Simulation summary

Within DFT-r2SCAN, KC3O5N4H (space group P-1) is found to have a D_calc of 2.04 g cm⁻³, a signed distance to the hull of all other phases (positive above) of 711 meV per atom and an E_coh per atom of 4.53 eV atom⁻¹.
Within r²SCAN+U, Ba8Mn8O23 (space group Cm) is found to have a D_calc of 5.96 g cm⁻³ and a signed distance to the hull of all other phases (positive above) of 14 meV per atom.
Within r²SCAN+rVV10, CdAl4Sb4S (space group R3m) is found to have a D_calc of 4.33 g cm⁻³, a signed distance to the hull of all other phases (positive above) of 16 meV per atom and an E_coh per atom of 3.42 eV atom⁻¹.
Within DFT-r2SCAN, Ca3PI3 (space group I4_132) is found to have a D_calc of 3.72 g cm⁻³, a signed distance to the hull of all other phases (positive above) of -17 meV per atom and an E_coh per atom of 3.67 eV atom⁻¹.
Within DFT-r2SCAN, KBiO2 (space group C2/c) is found to have a D_calc of 6.08 g cm⁻³, a signed distance to the hull of all other phases (positive above) of -42 meV per atom and an E_coh per atom of 3.70 eV atom⁻¹.
GaOF (space group P4_12_12) was studied in optB86b-vdW, where its D_calc equals 5.09 g cm⁻³ and its signed distance to the hull of all other phases (positive above) equals 10 meV per atom.
CuIn3Sb2Te2 (space group P-4m2) was studied in r²SCAN+rVV10, where its D_calc equals 5.84 g cm⁻³, its signed distance to the hull of all other phases (positive above) equals 13 meV per atom and its E_coh per atom equals 3.09 eV atom⁻¹.
Within DFT-r2SCAN, V6GeSi (space group Pm-3) is found to have a D_calc of 6.48 g cm⁻³, a signed distance to the hull of all other phases (positive above) of -1 meV per atom, an E_coh per atom of 5.02 eV atom⁻¹ and a N(E_F) of 1.13 per eV per atom.
CaTiAs2 (space group R-3m) was studied in DFT-r2SCAN, where its D_calc equals 4.66 g cm⁻³, its signed distance to the hull of all other phases (positive above) equals -10 meV per atom, its E_coh per atom equals 4.31 eV atom⁻¹ and its N(E_F) equals 0.20 per eV per atom.
Within r²SCAN+U, orthorhombic La2CoO4 (space group Cmce) is found to have a D_calc of 6.83 g cm⁻³ and a signed distance to the hull of all other phases (positive above) of 13 meV per atom.
Within r²SCAN+rVV10, CdZnSe2 (space group P-4m2) is found to have a D_calc of 5.52 g cm⁻³, a signed distance to the hull of all other phases (positive above) of 14 meV per atom and an E_coh per atom of 2.87 eV atom⁻¹.
Ag2HgTeBr2 (space group Cmc2_1) was studied in DFT-r2SCAN, where its D_calc equals 6.36 g cm⁻³, its signed distance to the hull of all other phases (positive above) equals 16 meV per atom and its E_coh per atom equals 2.23 eV atom⁻¹.
FeCoGa (space group P-3m1) was studied in DFT-r2SCAN, where its D_calc equals 8.54 g cm⁻³, its signed distance to the hull of all other phases (positive above) equals 75 meV per atom, its E_coh per atom equals 4.21 eV atom⁻¹ and its N(E_F) equals 0.44 per eV per atom.
Within DFT-r2SCAN, Mn3CoRh2As3 (space group Amm2) is found to have a D_calc of 8.35 g cm⁻³, a signed distance to the hull of all other phases (positive above) of 15 meV per atom, an E_coh per atom of 4.21 eV atom⁻¹ and a N(E_F) of 0.57 per eV per atom.
Cs2CuF6 (space group I4/mmm) was studied in DFT-r2SCAN, where its D_calc equals 4.14 g cm⁻³, its signed distance to the hull of all other phases (positive above) equals -44 meV per atom and its E_coh per atom equals 3.39 eV atom⁻¹.
Within DFT-r2SCAN, Ag3ZrTe4 (space group P-43m) is found to have a D_calc of 5.75 g cm⁻³, a signed distance to the hull of all other phases (positive above) of 55 meV per atom, an E_coh per atom of 3.33 eV atom⁻¹ and a N(E_F) of 1.11 per eV per atom.